Computed values

1. (111)-oriented bixbyite In2O3 with 5.1 oxygen atoms per nm² of its clean surface exchanged for bromine at 2 Br per O, reaction O(surface) + Br2(g) → 2 Br(surface) + 1/2 O2(g), 1.78 nm² surface cell: HSE06//r2SCAN+rVV10 (remark: not checked against measurements; a rebuilt layer, which a real surface needn't reach) mean reaction energy (from zero up to this coverage) -0.38 eV
2. initially bare (-111) surface of monoclinic HfO2 with sulfur replacing 3.1 oxygen atoms per square nanometer, reaction O(surface) + H2S(g) → S(surface) + H2O(g), 1.31 nm² surface cell: RPBE//r2SCAN+rVV10 (remark: not checked against measurements) mean reaction energy (from zero up to this coverage) 0.03 eV, mean reaction energy (from 1.5 per nm² up to this coverage) 0.25 eV
3. rearranged NH2- and NH-terminated amorphous Si3N4 surface in which 1.7 NH2 groups per nm² have been replaced by fluorine, reaction NH2(surface) + 1/2 F2(g) → F(surface) + 1/2 N2(g) + H2(g), 1.16 nm² surface cell: HSE06//r2SCAN+rVV10 (remark: not checked against measurements; its edge-sharing tetrahedra may be unusually reactive; one patch of a glass that a learned potential made) mean reaction energy (from zero up to this coverage) -2.85 eV
4. originally adsorbate-free Ge(100) with buckled dimer rows in p(2×2) order, with 4.7 HBr nm⁻² added by adsorption, reaction HBr(g) → HBr(surface, split or whole), 1.28 nm² surface cell: RPBE//r2SCAN+rVV10 (remark: r2SCAN+rVV10 missed its lab check on metals; a rebuilt layer, which a real surface needn't reach) mean reaction energy (from zero up to this coverage) -0.97 eV, mean reaction energy (from 3.1 per nm² up to this coverage) -0.01 eV
5. hydroxylated rutile SnO2(110), with 4.7 terminal OH and 4.7 bridging OH per nm², after replacing 9.3 OH per nm² by F, reaction OH(surface) + HF(g) → F(surface) + H2O(g), 1.29 nm² surface cell: RPBE//r2SCAN+rVV10 (remark: not checked against measurements; sensitive to the slab's thickness) mean reaction energy (from zero up to this coverage) -0.11 eV, mean reaction energy (from 7.0 per nm² up to this coverage) 0.12 eV
6. Pt(111) surface carrying 30.0 adsorbed hydrogen atoms per nm², with no termination before adsorption, reaction H(g) → H(surface), 0.80 nm² surface cell: r2SCAN+rVV10 (remark: this method missed its lab check; a rebuilt layer, which a real surface needn't reach; r2SCAN+rVV10's magnetism here may be an artefact) mean reaction energy (from zero up to this coverage) -2.61 eV
7. hydroxylated wurtzite ZnO(0001) (5.6 bridging OH/nm²) with 1.8 OH/nm² exchanged for Br, reaction OH(surface) + HBr(g) → Br(surface) + H2O(g), 1.08 nm² surface cell: HSE06//r2SCAN+rVV10 (remark: not checked against measurements; a rebuilt layer, which a real surface needn't reach; the polar slab has an unscreened field) mean reaction energy (from zero up to this coverage) -1.40 eV, mean reaction energy (from 0.9 per nm² up to this coverage) -1.34 eV
8. NiSi(010) (Pnma, b < a and b < c) with 14.2 H atoms per nm² adsorbed on the clean surface, reaction 1/2 H2(g) → H(surface), 1.13 nm² surface cell: r2SCAN+rVV10 (remark: not checked against measurements; a rebuilt layer, which a real surface needn't reach; the starting surface has a lower form) mean reaction energy (from zero up to this coverage) -0.37 eV, mean reaction energy (from 10.6 per nm² up to this coverage) -0.11 eV